Simulation summary

According to rMS-RPBEl, tetragonal AgNbPd (I4mm, No. 107) has a V/N of 16.5 A^3/atom.